First-principles data

orthorhombic AlGaO3 (Cmc2_1) / rVV10 / E_f: -2.5 eV/atom